Calculated properties

Sr<sub>2</sub>PtGa<sub>3</sub> (Pmm2, #25) by r2SCAN meta-GGA -> d<sub>NN</sub>(Pt–Ga) 2.50 angstrom, shortest Ga–Ga distance 2.51 angstrom, d<sub>NN</sub>(Sr–Pt) 3.33 angstrom, d<sub>NN</sub>(Sr–Ga) 3.34 angstrom
CaLa<sub>3</sub>Y<sub>2</sub>Se<sub>6</sub> (C2/m, #12) by r2SCAN+rVV10 -> d<sub>NN</sub>(Y–Se) 2.88 angstrom, d<sub>NN</sub>(Ca–Se) 2.89 angstrom, d<sub>NN</sub>(La–Se) 3.04 angstrom
C<sub>10</sub>H<sub>8</sub>BrS<sub>8</sub> (C2/c, #15) by r2SCAN+rVV10 -> d<sub>NN</sub>(C–H) 1.09 angstrom, shortest C–C distance 1.37 angstrom, d<sub>NN</sub>(C–S) 1.72 angstrom, d<sub>NN</sub>(H–Br) 2.66 angstrom
RhIrAl<sub>2</sub> (P4/mmm, #123) by r2SCAN meta-GGA -> d<sub>NN</sub>(Rh–Al) 2.58 angstrom, d<sub>NN</sub>(Ir–Al) 2.59 angstrom